## R8 germanium
vdW-DF-cx results
remark: doubtful: it includes the strain energy of another functional's geometry
E − E<sub>lonsdaleite</sub>: 95.90 meV per atom